Crystal & Symmetry & Theory & Remark & Piezoelectric strain coefficient (d34) [pC/N] \\
\hline
CdSbP & C2, no. 5 & r2SCAN+rVV10 and r2SCAN & signs depend on the cell's orientation & 2.0 \\